## HgMgS2 in P3m1, #156
DFT (PBE) results
lattice constant a: 4.149 Å
lattice parameter c: 6.709 Å